DFT results

Rh3F4 in P-1 by r2SCAN -> average volume per atom 12.3 Å3/atom
CuInO(AsO4) in P-1 by r²SCAN+rVV10 -> average volume per atom 12.1 Å3/atom